r2SCAN+rVV10 gives the etch step HBr(g) → Br (on 1 Hf) + H (on 1 O) (HBr splitting its H-Br bond, starting over Hf and O) on amorphous HfO2 with 6.7 F per nm² (1.19 nm² cell) (remark: not checked against measurements; no saddle was found; one patch of a glass that a learned potential made; the barrier from the intact adsorbed state is unknown; the surface is metastable, as it has a lower form) an activation barrier (from the start of the path) of 0.00 eV. DD-r2SCAN gives C at a substitutional site next to an interstitial H atom (C_Ge–H_i) in diamond-cubic Ge (Fd-3m) (net magnetization 1 μB (q = 0), 0 μB (q = -1), metastable geometry for q = -1) (remark: from an extrapolated curve; such barriers missed their lab check, and real ones can be far lower) a classical capture barrier from the configuration-coordinate curves (hole capture at charge -1) of 0.09 eV. r2SCAN predicts that an O atom (bonded to 1 In, 1 Ga and 2 Zn; 2.62 Å from the defect) at interstitial H (charge +1; as a hydroxyl; nearest metals Ga at 2.4 Å, Zn at 2.6 Å, In at 2.6 Å, Ga at 2.7 Å and Zn at 2.9 Å) in amorphous multicomponent oxide with In, Ga and Zn cations in a mole ratio of 1:3:2 (remark: not checked against measurements; a learned potential made the glass; without the cell's charged background, about 0.2 eV higher per unit of positive charge; with the core hole its sign may differ) has an initial-state O 1s binding-energy shift (relative to its element's mean in the defect-free film) of 0.47 eV and an initial-state O 1s binding-energy shift (relative to the same atom without the defect) of 0.01 eV. HSE06 on r2SCAN geometries gives an O atom (bonded to 2 In and 2 Zn at 1.97 to 2.17 Å) in non-crystalline In-Zn oxide of metal composition In:Zn = 1:3 (undefected host, quenched structure no. 1) (remark: such values missed their lab check; a learned potential made the glass) a quadrupole coupling C_Q of ¹⁷O of -1.56 MHz. r2SCAN+rVV10 predicts that WF6/Cu2O(111), clean surface (intact molecule, surface coverage 0.81 nm^-2) has a net Bader charge on the adsorbate of -0.43 e and a vacuum level shift on adsorption of 0.92 eV. r2SCAN gives an interstitial H atom next to interstitial N (H_i–N_i) in wurtzite GaN (P63mc) (charge 0, C1 symmetry, local vibrational mode: the 2nd highest of 8, a bend or wag of H across its bond to N) an isotope shift of the harmonic wavenumber (¹⁵N in place of ¹⁴N at the defect's N) of -2.6 cm-1 and an isotope shift of the harmonic wavenumber (¹⁵N in place of ¹⁴N at an N 1.02 Å from the defect's H) of -1.9 cm-1. RPBE//rev-vdW-DF2 gives the decomposition of surface-bound CH3NC(CH2)O to surface-bound CH3NC(CH)O and hydrogen adatom on Ru(10-11) (remark: not checked against measurements) a reaction energy (each species adsorbed separately) of -0.26 eV. HSE06-D3(BJ)//r2SCAN+rVV10 predicts that the reaction La* + 3 F* + 2 C2H6(g) → La vacancy + LaF(C2H5)2(g) + 2 HF(g) at a top La atom (originally bonded to 9 F) on (0001)-oriented LaF3 surface (surface unit cell of 1.33 nm²) (remark: r2SCAN+rVV10 missed its lab check on which materials etch) has an overall reaction energy per atom removed of 11.24 eV. ωB97M-V/SMD//B3LYP-D4 gives the wet-etch step in which H3PO4 in water breaks the Sc-O bond of the Sc2O3 cluster model Sc(OH)F(H2O)-OSc(OH)2(H2O) (3 additional explicit waters, etchant concentration 1 mol/L, via initial coordination of the entering group to the metal) (remark: this method missed its lab check; in ωB97M-V/SMD it lies below a neighboring minimum, so is no barrier from that side; includes the metal's uptake of water; the metal may hold too few waters; forms with a further bridge, which can be much lower, were left out) a Gibbs energy of the second transition state relative to the separated reactants (H transfer, 25 °C) of -111.3 kJ/mol and a Gibbs energy of the third transition state relative to the separated reactants (Sc-O breaks, 25 °C) of -104.2 kJ/mol. r2SCAN gives an O atom (neighbours Zn at 2.03 Å (which has 5 O), In at 2.05 Å (6 O), In at 2.14 Å (4 O); 3.57 Å from the defect) at an O vacancy holding one H (charge -1; as H on metal; the missing O was bonded to 1 In, 1 Ga and 1 Zn; nearest metals Zn at 1.6 Å, In at 2.0 Å, Ga at 2.5 Å, Zn at 3.1 Å and Zn at 3.5 Å) in amorphous phase of InGaZnO4 (270 K/ps quench) (remark: not checked against measurements; a learned potential made the glass; it may ionize in a larger cell; metals trap two of the electrons, and in HSE06 such forms are almost never as stable as charge +1; includes a lasting rearrangement of the glass; without the cell's charged background, about 0.2 eV higher per unit of positive charge; with the core hole its sign may differ) an initial-state O 1s binding-energy shift (relative to its element's mean in the defect-free film) of -1.11 eV and an initial-state O 1s binding-energy shift (relative to the same atom without the defect) of -0.73 eV. HSE06 on r2SCAN geometries gives an In atom (bonded to 4 O and 1 H; to 5 O without the defect; 1.95 Å from the defect) at an O vacancy holding one H (charge -1; as H on metal; the missing O was bonded to 3 In and 1 Zn; nearest metals Zn at 1.9 Å, In at 2.2 Å, In at 2.2 Å, In at 2.8 Å and Zn at 3.5 Å) in amorphous In-Ga-Zn oxide (In:Ga:Zn = 2:1:1) (remark: such values missed their lab check, which had only other elements; a learned potential made the glass; it may ionize in a larger cell; metals trap two of the electrons, and in HSE06 such forms are almost never as stable as charge +1; the sign means little, as η is near 1) a quadrupole coupling C_Q of ¹¹⁵In of 243 MHz. LAK on r2SCAN geometries gives a Ga atom (bonded to 4 O; 3.79 Å from the defect) at interstitial H (charge -1; as a hydroxyl; nearest metals Ga at 2.0 Å, Ga at 2.5 Å, Ga at 2.5 Å, Ga at 3.1 Å and Ga at 3.7 Å) in non-crystalline Ga2O3 (remark: such values missed their lab check; a learned potential made the glass; metals trap two of the electrons, and in HSE06 such forms are almost never as stable as charge +1) a quadrupole coupling C_Q of ⁷¹Ga of -17.0 MHz. ωB97M-V/SMD//B3LYP-D4 with no outer waters gives the aqueous [Cr(C2H3N3)(H2O)5]³⁺ ion (octahedral, quartet, ligand bound by 1 ring N, protonated at ring N; ligand, in any protonation state: 1,2,4-triazole) a HOMO energy of -10.960 eV, a LUMO energy (may be a diffuse state) of -0.473 eV, a continuum solvation energy of -1868.9 kJ/mol and a dipole moment (about the center of mass) of 15.77 D. optB88-vdW//r2SCAN+rVV10 predicts that the reaction O-H* + Ru(tmm)(CO)3 → O-Ru(CO)3(tmm·H)* (Ru(tmm)(CO)3 = tricarbonyl(trimethylenemethane)ruthenium) at a full inhibitor layer of butylphosphonic acid (bound by BuPO3H2 + OH* → PC4H10O3* + H2O; 4.5 per nm²) on hydroxylated (-111) surface of monoclinic ZrO2, with 4.5 bridging OH groups per nm² (1.33 nm² surface unit cell) (remark: not checked against measurements; a structure isn't fully relaxed; from a constrained structure, not a true saddle; other bonds change too; the reference layer relaxed to a lower form) has a transition-state energy (relative to the separated reactants) of 6.58 eV, an activation barrier (from the adsorbed state) of 7.37 eV and a shift of the transition-state energy by the inhibitor (inhibited less uninhibited surface, each at its best site) of 6.45 eV. transition-state theory on HSE06-D3(BJ)//r2SCAN+rVV10 gives the reaction O-[C3H9Si]* + MoO2Br2 → O-MoO2Br* + [C3H9Si]Br at a full inhibitor layer of (dimethylamino)trimethylsilane (bound by SiMe3(NMe2) + H* → SiC3H9* + C2H7N; 2.8 per nm²), less one molecule per cell, on amorphous SiO2 surface bearing 4.1 OH groups per nm² (1.45 nm² slab cell, gas phase at 10 Pa) (remark: not checked against measurements; one patch of a glass that a learned potential made; the slab has a lower form; with estimated vibrations) a log10 of the rate constant of the reaction from the adsorbed state in s⁻¹ (400 °C) of 0.0. r2SCAN+rVV10 predicts that the reaction Mo(NtBu)2(NMe2)2 → Mo(NtBu)2(NMe2)* + NMe2* (Mo(NtBu)2(NMe2)2 = bis(tert-butylimido)bis(dimethylamido)molybdenum) at a full inhibitor layer of 3-hexyne (bound by hexyne → C6H9* + ½ H2; 3.3 per nm²), less one molecule per cell, on bare Mo(110) (1.54 nm² cell) (remark: not checked against measurements; a product has no bond to the surface, and might desorb) has a reaction energy (from the separated reactants to the adsorbed products) of -0.24 eV. PBE0-D3(BJ) predicts that the gas-phase reaction ReO3Me + HF → ReO3F + CH4 (remark: not checked against measurements; the barrier from the reactants' complex may be much higher) has an activation enthalpy at 298 K (one step, from separated reactants) of 127.3 kJ/mol and an activation entropy at 298 K and 1 bar (one step, from separated reactants) of -142 J/(mol K). r2SCAN gives an Au-on-In substitution (Au_In) in bixbyite In2O3 (charge 0, on the In site with 6 O at 2.13 to 2.23 Å, atom: In with 6 O at 2.05 to 2.25 Å, 3.9 Å from the defect) a Bader charge of In (ground state) of 1.93 e and a change in the Bader charge of In (from the perfect crystal) of 0.00 e. r2SCAN+rVV10 predicts that Gd,Sc-codoped polar orthorhombic (Pca2_1) Hf0.5Zr0.5O2 with Gd on 6.25% and Sc on 6.25% of the cation sites and compensating vacancies on 3.12% of the O sites (stress-free, single Hf14Zr14Gd2Sc2O62 special quasirandom structure, collective polarization reversal through the Pbcm intermediate with oxygen crossing the cation planes) (remark: the polar phase is strongly distorted) has a mean travel of the anions relative to the cations of 0.798 Å and an effective charge of an anion over its travel of -1.99 e. r2SCAN+rVV10 predicts that EtOH adsorbed on β-Si3N4(0001) with 6.0 OH and 6.0 NH per nm² (intact molecule, surface coverage 0.67 nm^-2) (remark: the surface is metastable, as it has a lower form) has a shortest hydrogen bond (O-H···O, from the surface's H to the acceptor) of 1.71 Å, a largest change in C-O bond length on adsorption of 0.019 Å and a largest change in O-H bond length on adsorption of 0.016 Å. ωB97M-V//ωB97X-D3(BJ) gives the gas-phase addition RuO4 + CH3OH → RuO3(CH3O)(OH) a Eckart tunneling factor at the highest transition state (100 °C) of 2.2, a Eckart tunneling factor at the highest transition state (200 °C) of 1.6, a Eckart tunneling factor at the highest transition state (300 °C) of 1.4 and a Eckart tunneling factor at the highest transition state (400 °C) of 1.3. a collision-limit estimate on r2SCAN-D4//PBE0-D3(BJ) predicts that the gas-phase reaction PtF2 → PtF + F (remark: not checked against measurements; spin-orbit coupling is treated only roughly; the program warned about an electronic state) has a log10 of an upper bound on the high-pressure rate constant in s⁻¹ (200 °C) of -35.8, a log10 of an upper bound on the high-pressure rate constant in s⁻¹ (300 °C) of -26.6 and a log10 of an upper bound on the high-pressure rate constant in s⁻¹ (400 °C) of -20.1. r2SCAN ΔSCF gives an In atom (with a share of the trapped electrons; neighbours O at 2.12, 2.27, 2.29, 2.34 and 2.36 Å; nearest metal Zn at 2.84 Å; 2.01 Å from the defect) at an O vacancy (charge 0; the missing O was bonded to 3 In; nearest metals In at 2.0 Å, Zn at 2.2 Å, In at 2.4 Å, In at 2.5 Å and In at 2.9 Å) in amorphous In-Ga-Zn oxide (In:Ga:Zn = 5:1:3) (remark: not checked against measurements; a learned potential made the glass; the structure isn't a minimum in HSE06; it may ionize in a larger cell) a core-level In 3d binding-energy shift (relative to its element's mean in the defect-free film) of -0.69 eV. PBEsol gives polar Pca2₁ ZrO2 containing Al on 6.25% of cation sites together with compensating O-site vacancies on 1.56% of O sites ((001) thin film under -3% epitaxial strain, equal biaxial, one Zr30Al2O63 SQS supercell, single-domain, Cartesian 1 along the longest lattice vector of the polar cell, 3 along +P with fluorite as the zero of polarization) (remark: not checked against measurements) an elastic constant C44 of 70 GPa, an elastic constant C55 of 74 GPa and an elastic constant C66 of 119 GPa.